Q: What does r²SCAN give for BeSiP2 (I-42d)?
A: The highest mode slope is 8.4 cm-1/GPa, the highest mode Gruneisen parameter is 1.40, the least Gruneisen parameter of modes from 50 cm-1 is -0.69 and the bulk modulus is 100 GPa.

Task: estimate the r²SCAN result for chalcopyrite BeSnAs2 (I-42d).
Answer: compliances at 0 K (S11 + S12) 8.08 1/TPa, compliances at 0 K (S13) -3.13 1/TPa and compliances at 0 K (S33) 11.4 1/TPa

Q: What does r2SCAN+U give for Ca2AlWO6 (#14) (remark: without LO-TO splitting)?
A: The highest zone-center phonon is 846 cm⁻¹.

Task: estimate the r²SCAN result for Ca3LaRhO6 (#167).
Answer: rms displacement along one axis at 298 K (Ca) 0.091 Å, rms displacement along one axis at 298 K (La) 0.085 Å, rms displacement along one axis at 298 K (Rh) 0.063 Å and rms displacement along one axis at 298 K (O) 0.095 Å

Q: What does HSE06+SOC give for holes in GaAlO2 (R-3m)?
A: The Seebeck coefficient at 600 K (doping 1e+18 per cm³) is 102 μV/K, the Seebeck coefficient at 600 K (doping 1e+19 per cm³) is 124 μV/K and the Seebeck coefficient at 600 K (doping 1e+20 per cm³) is 64 μV/K.

Task: estimate the r²SCAN result for AlSnSbO6 (#163).
Answer: isochoric specific heat at 298 K 0.428 J/(g K)

Task: estimate the r2SCAN+rVV10 result for MgSn3Te4 (#123) (remark: without LO-TO splitting).
Answer: highest zone-center phonon 193 cm⁻¹

Q: What does r2SCAN+U give for Ba2Ni(OH)6 (#14)?
A: The highest phonon frequency is 3749 cm-1, the highest longitudinal phonon frequency at gamma is 3749 cm-1, the mean phonon frequency is 816 cm-1, the Debye temperature of the mean phonon frequency is 1565 K, the widest phonon gap is 2763 cm-1 and the zero point energy is 151.7 meV/atom.

Q: What does r2SCAN+SOC give for free carriers (electrons) in La2(CN2)NCl (#65)?
A: The Seebeck coefficient at 300 K (doping 1e+18 per cm³) is -500 μV/K, the Seebeck coefficient at 300 K (doping 1e+19 per cm³) is -305 μV/K, the Seebeck coefficient at 300 K (doping 1e+20 per cm³) is -135 μV/K and the Seebeck coefficient at 300 K (doping 1e+21 per cm³) is -60 μV/K.

Task: estimate the r2SCAN+SOC result for free carriers (electrons) in La2O2Te (#139).
Answer: Seebeck coefficient at 600 K (doping 1e+18 per cm³) -792 μV/K, Seebeck coefficient at 600 K (doping 1e+19 per cm³) -593 μV/K, Seebeck coefficient at 600 K (doping 1e+20 per cm³) -396 μV/K and Seebeck coefficient at 600 K (doping 1e+21 per cm³) -202 μV/K

Q: What does HSE06+SOC give for holes in delafossite CuTaN2 (R-3m)?
A: The highest power factor over relaxation time (300 K) is 42 ×10¹⁰ W/(m K² s), the highest power factor over relaxation time (600 K) is 96 ×10¹⁰ W/(m K² s) and the highest power factor over relaxation time (900 K) is 130 ×10¹⁰ W/(m K² s).

Q: What does r²SCAN give for Zn3Al2S6 (R3) (at 600 K)?
A: The cubic forces at classical thermal displacements percent of harmonic is 26, the four phonon percent of heat carrying phonons scattering is 16 and the tunnelling percent of conductivity is 4.